DFT results

* amorphous In-Zn mixed oxide with a molar In-to-Zn ratio of 1:1, O atom (bonded to 1 In and 2 Zn at 1.91 to 2.09 Å), defect-free, quenched sample 2: LAK on r²SCAN geometries (remark: such values missed their lab check; a learned potential made the glass) ¹⁷O quadrupolar coupling constant C_Q 2.77 MHz